First-principles data

1. monoclinic CuBiBr2I2 (P2/m, monoclinic), P = 1.5 GPa: PBE+D3(BJ) length of lattice vector a 6.295 Å, cell length b 4.020 Å, lattice constant c 7.098 Å, calculated density 6.350 g/cc, avg. NN distance r_NN 2.821 Å, shortest bond length from I to its first coordination sphere 2.757 Å
2. orthorhombic TiTaNbN3 (Imm2, orthorhombic): SevenNet-0 (machine-learned potential) lowest zone-center optical phonon frequency (negative if imaginary) -121.0 cm-1
3. trigonal ordered Hg0.5Zn0.5Se (P3m1, trigonal): PBEsol+U volume per atom 25.6 Å^3/atom
4. K6ZnS4 (P63mc), -0.75% uniaxial strain along [11-20]: MACE-MPA-0 (machine-learned potential) strain energy 0.154 meV per atom, stress along the uniaxial loading direction (positive for tension) -0.220 GPa
5. Ca3PbSe (Pm-3m), at 1 GPa: GGA-PBEsol length of lattice vector a 5.380 Å, calculated density 4.333 g/cc, avg. NN distance r_NN 2.913 Å, mean bond length between the Se site and its 6 nearest neighbours 2.690 Å
6. rhombohedral Mo2CrN3 (R-3, rhombohedral): GGA-PBE DOS near E_F (about ±0.4 eV) 0.554 states/eV per atom, near-E_F spin polarization 9.53 %, largest single-site spin moment (m_max) 0.892 μ_B
7. orthorhombic TaSbO5 (Cmcm, orthorhombic): mBJ (remark: doubtful) m_h* (harmonic average over directions) 1.857 m0
8. orthorhombic ordered SnS0.5Se0.5 (Pmm2, orthorhombic), +1% (001) biaxial strain: PBE+rVV10L volume per atom 26.4 Å^3/atom
9. orthorhombic ordered Sc0.5In0.5N (Pmm2, orthorhombic): GGA-PBEsol average electron effective mass 0.30 m0
10. chalcopyrite silver gallium ditelluride: r²SCAN computed direct band gap 0.740 eV [measured: band gap 1.35 eV (chalcopyrite)]
11. HfRuTi2O8 (C2/m), on the lattice of HfZrTi2O8: GGA-PBEsol avg. NN distance r_NN 1.999 Å, mean bond length between the Ru site and its 6 nearest neighbours 2.010 Å
12. cubic red copper oxide (Pn-3m, cubic): CHGNet 0.3.0 (machine-learned potential) lowest zone-center optical phonon frequency (negative if imaginary) 45.20 cm-1